1. zinc-blende InSb [F-43m], +3% biaxial strain in the (001) plane: WC ΔE vs. the undeformed cell 9.440 meV atom⁻¹, mean biaxial stress (tension positive) 1.591 GPa
2. ordered LiGaS1.5Se0.5 [#5], sheared by +2.25% between the [001] and [010] axes: optB88-vdW ΔE vs. the undeformed cell 0.796 meV atom⁻¹, shear stress τ 0.538 GPa
3. Ca4AsSeSCl [#119], -0.5% axial strain in the [100] direction: r2SCAN ΔE vs. the undeformed cell 0.221 meV atom⁻¹, σ_uniaxial (tensile > 0) -0.567 GPa
4. ZrLiSe2 [#164], +1.5% axial strain in the [0001] direction: MACE-MPA-0 (machine-learned potential) ΔE vs. the undeformed cell 1.309 meV atom⁻¹, σ_uniaxial (tensile > 0) 1.362 GPa
5. B1 CaO, (110) biaxial strain, ε = -2%: LDA ΔE vs. the undeformed cell 9.086 meV atom⁻¹, mean biaxial stress (tension positive) -5.688 GPa
6. In3GaSbAs3 [Amm2], +2.4% biaxial strain in the (100) plane: PBEsol ΔE vs. the undeformed cell 10.37 meV atom⁻¹, mean biaxial stress (tension positive) 2.433 GPa
7. ordered ZnS0.4Se0.2Te0.4 [#8], (001) biaxial strain, ε = +2%: SevenNet-0 (machine-learned potential) ΔE vs. the undeformed cell 4.010 meV atom⁻¹, mean biaxial stress (tension positive) 1.304 GPa
8. MnNi3Ga2 [P-3m1], +0.75% biaxial strain in the (0001) plane: HSE06 (remark: doubtful) ΔE vs. the undeformed cell 1.227 meV atom⁻¹, mean biaxial stress (tension positive) 2.389 GPa
9. NiAs-type CuSn [#194], (10-10) biaxial strain, ε = +1.2%: HSE06 ΔE vs. the undeformed cell 2.298 meV atom⁻¹, mean biaxial stress (tension positive) 1.447 GPa
10. ZnTe [#181], -1.6% axial strain in the [1-100] direction: PBEsol ΔE vs. the undeformed cell 1.671 meV atom⁻¹, σ_uniaxial (tensile > 0) -1.108 GPa
11. ordered LiCl0.5I0.5 [#122], (001) biaxial strain, ε∥ = +3%, ε⊥ = 0: PBEsol ΔE vs. the undeformed cell 5.655 meV atom⁻¹, mean biaxial stress (tension positive) 1.116 GPa
12. In2Sc2YN5 [#8], (001) biaxial strain, ε = +3%: MACE-MPA-0 (machine-learned potential) ΔE vs. the undeformed cell 21.49 meV atom⁻¹, mean biaxial stress (tension positive) 8.380 GPa
13. In2MgSeS3 [#1], [100] axis strained by +3.6%, remaining dimensions unchanged: PBEsol ΔE vs. the undeformed cell 3.797 meV atom⁻¹, σ_uniaxial (tensile > 0) 1.301 GPa
14. CuAgGeS2Te [Cm], +3% biaxial strain in the (010) plane, other dimensions held: PBEsol (remark: doubtful: two programs disagree under PBEsol) ΔE vs. the undeformed cell 17.68 meV atom⁻¹
15. Cs2SeCl4Br2 [#139], (001) biaxial strain, ε = -1.5%: PBEsol ΔE vs. the undeformed cell 0.909 meV atom⁻¹, mean biaxial stress (tension positive) -0.321 GPa
16. NbSrNO2 [#99], sheared by +1.5% between the [100] and [001] axes: r2SCAN ΔE vs. the undeformed cell 0.689 meV atom⁻¹, shear stress τ 1.047 GPa
17. AlB2P2As [#119], (001) biaxial strain, ε = -1%: PBEsol ΔE vs. the undeformed cell 2.347 meV atom⁻¹, mean biaxial stress (tension positive) -2.505 GPa
18. FeV3Nb2 [#166], (0001) biaxial strain, ε = +1.5%: SevenNet-l3i5 (machine-learned potential) ΔE vs. the undeformed cell 4.181 meV atom⁻¹, mean biaxial stress (tension positive) 3.046 GPa
19. zincblende InP, sheared by +5.4% between the [001] and [110] axes: r2SCAN ΔE vs. the undeformed cell 10.75 meV atom⁻¹, shear stress τ 2.473 GPa
20. BiSbO3 [#33], [100] axis strained by +3%, remaining dimensions unchanged: PBEsol ΔE vs. the undeformed cell 3.364 meV atom⁻¹, σ_uniaxial (tensile > 0) 2.107 GPa
21. ordered Sr0.25Ca0.75Te0.5S0.5 [#65], (001) biaxial strain, ε = -0.75%: r2SCAN ΔE vs. the undeformed cell 0.989 meV atom⁻¹, mean biaxial stress (tension positive) -0.732 GPa
22. CoCs2S2F [#164], +1.5% axial strain in the [0001] direction: r2SCAN ΔE vs. the undeformed cell 1.430 meV atom⁻¹, σ_uniaxial (tensile > 0) 1.387 GPa
23. Ba3NiO4 [R-3c], +2.4% uniaxial strain along [11-20], other dimensions held: rigid-ion Morse (force field) ΔE vs. the undeformed cell 3.503 meV atom⁻¹, σ_uniaxial (tensile > 0) 2.371 GPa
24. SnS2 [#166], [1-100] axis strained by +4.5%, remaining dimensions unchanged: r²SCAN+D3(BJ) ΔE vs. the undeformed cell 17.85 meV atom⁻¹, σ_uniaxial (tensile > 0) 5.244 GPa